DFT results

wz-Al0.83Sc0.17N with a cation-site Gd concentration of 8.33%, fully relaxed Al36Sc8Gd4N48 supercell, one special quasi-random structure by r²SCAN+rVV10 (remark: this method missed its lab check) → optical permittivity perpendicular to c 4.92, optical permittivity along c 5.10
gas-phase reaction [SnI2]2 → 2 SnI2 by ωB97M(2)//PBE0-D3(BJ) → dissociation enthalpy at 298 K 107.5 kJ/mol
zinc-blende boron nitride, N vacancy, charge state +1, free-carrier scattering neglected, defect concentration 1 × 10²⁰ cm⁻³ by PBEsol (partly with r²SCAN force constants) + T-matrix and Boltzmann transport (remark: the same calculation in r2SCAN missed its lab check on dopants that give free carriers; the defect's scattering is probably a little low; from a small supercell, whose images affect the defect strongly; a lower structure may have been missed; this charge state may not be the stable one) → reduction of the lattice thermal conductivity at 300 K 52 %, added thermal resistivity at 300 K 1.2 m K/kW
diamond-cubic Ge (space group Fd-3m), B on Ge's site, at the measured lattice, charge -1, Td symmetry, atom: the defect's B, with 4 Ge as neighbours by r²SCAN → single-atom (Einstein) wavenumber (stiffest axis, with all other atoms held) 517 cm-1, single-atom (Einstein) wavenumber (middle axis, with all other atoms held) 517 cm-1, single-atom (Einstein) wavenumber (softest axis, with all other atoms held) 516 cm-1